optB88-vdW gives Hf2ZrNi2Pd2As4 (space group Fmm2, orthorhombic) (remark: doubtful: it includes the strain energy of another functional's geometry) a formation energy referenced to the I-42m phases of Hf2ZrNi4As4 and Hf2ZrPd4As4 of 7.064 meV/atom.